Calculated properties

sinoite (disilicon dinitride oxide), complex formed by antisite oxygen on the nitrogen sublattice and fluorine replacing oxygen, charge -2, atom: F with 1 Si at 1.81 Å, part of the defect
functional: r2SCAN ΔSCF
remark: such values missed their lab check, which had only other elements
F 1s XPS chemical shift vs. F on the O site (q = +1): -6.57 eV
initial-state term of ΔE_B(F 1s) (reference: F on the O site, defect charge +1): -6.09 eV
F 1s XPS shift due to final-state effects (referenced to fluorine substituting for oxygen in the +1 charge state): -0.48 eV

amorphous carbon hydrogenated to 36 at.% H (model composition C96H54), one H2 molecule, at the migration bottleneck of one glass model, centred 1.87 Å from the nearest atom before gas insertion, tightest contact 1.81 Å from guest H to host H
functional: r2SCAN+rVV10
remark: this method missed its lab check on average over such films; the glass is a bond-switching model
percolation barrier for permeation through the glass, measured from the free gas: 0.34 eV
migration barrier from the lowest-energy site to the highest saddle point on the most favorable path through the glass: 0.50 eV
zero-point contribution to the permeation barrier: 0.11 eV

Ta_Al at the 180° (21-30) domain wall in wurtzite AlN, an IDB* broken by a kink at every 2.5 cells, which steps forward by shifting these kinks along, carrying one defect of charge +2 on every 82 Å² of wall
functional: PBEsol on r2SCAN+rVV10 geometries
remark: not checked against measurements; uncorrected for its images' field, which can attract the wall
binding energy of the defect to the domain wall, positive for attraction: 0.107 eV
magnitude of ΔE between the domains on either side of the wall: 0.000 eV

pair of neutral Ne and Co atoms in vacuum, lowest state found, positive when the dipole vector (− to +) points toward Co
functional: scalar-relativistic r2SCAN
dipole moment at R = 1 Å: -2.34 D
dipole moment at R = 1.1 Å: -1.97 D
dipole moment at R = 1.2 Å: -1.95 D
dipole moment at R = 1.3 Å: -1.85 D
dipole moment at R = 1.4 Å: -1.93 D
dipole moment at R = 1.5 Å: -3.07 D

missing oxygen atom in amorphous In-Ga-Zn oxide with In, Ga and Zn in the atomic ratio 5:1:6, electron chemical potential at the CBM, ½O2 as the reservoir
functional: r²SCAN
remark: a learned potential made the glass; not checked against measurements
standard deviation among samples of the sum E_f(most stable site) + long-range E_m, charge +2: 0.27 eV

bulk HfF4 [C2/c], etch reaction HfF4(s) + 2 NH3(g) → HfF4(NH3)2(g)
functional: HSE06-D3(BJ)//r2SCAN+rVV10
remark: only r2SCAN+rVV10 has a lab check's verdict
overall reaction energy, normalized per atom removed: 0.48 eV

gas-phase ion-pair formation e⁻ + InMe3(NMe3) → InMe3⁻ + NMe3⁺ + e⁻
functional: PBE0-D3(BJ)//ωB97X-D3(BJ)
remark: not checked against measurements
minimum energy thermochemically required for the reaction at 0 K: 8.09 eV

AlN(0001), with NH2 on three in four of the top Al atoms and NH3 on the rest, reaction N-H* + Ru(acac)2(CO)2 → N-Ru(acac)(CO)2* + Hacac (Ru(acac)2(CO)2 = bis(acetylacetonato)dicarbonylruthenium), 1.00 nm² cell
functional: ωB97M-V//r2SCAN+rVV10
remark: not checked against measurements; the polar slab has an unscreened field
reaction energy from the separated reactants to the adsorbed products: 0.31 eV
reaction energy including product desorption, relative to the separated reactants: 1.02 eV
energy of the separated products relative to the separated reactants, with surface annealing: -0.38 eV
desorption energy of the gaseous by-product: 0.71 eV

gas-phase dissociative electron attachment e⁻ + SiBr(OMe) → Si(OMe) + Br⁻
functional: B2GP-PLYP-D3(BJ)//ωB97X-D3(BJ)
remark: not checked against measurements
minimum energy thermochemically required for the reaction at 0 K: 0.68 eV

SiGe [F-43m], recoiling Ge atom, bonded to 4 Si, 144-atom cell at 0 K, kicked along [0.17 -1 0.01], 48° from pointing at a bonded neighbour, on a line that passes 1.6 Å from the Si atom 4.3 Å ahead
functional: r2SCAN molecular dynamics
peak kinetic energy of the most energetic secondary recoil for a primary recoil of 18.8 eV: 2.3 eV
peak kinetic energy of the most energetic secondary recoil for a primary recoil of 20.6 eV: 3.4 eV

H interstitial in 5:1:3 (In:Ga:Zn) amorphous In-Ga-Zn oxide, 168-atom cell, configuration 4, Fermi energy at the conduction band edge, ½H2 reference
functional: DD-PBE0
remark: a learned potential made the glass; not checked against measurements
formation energy at the most stable site in charge state +1: -1.01 eV
formation energy at the most stable site in charge state -1 (hydride only at charge -1): 0.66 eV

the aqueous half-reaction [MoOF4(HF)] + e⁻ ⇌ [MoF5(OH)]⁻
functional: PBE0-D3(BJ)/SMD//B3LYP-D4 with no outer waters and a literature proton hydration energy
remark: the same calculation in ωB97M-V/SMD missed its lab check; the method's mean absolute error on like measurements is 0.38 V
standard electrode potential relative to the standard hydrogen electrode (SHE): 0.79 V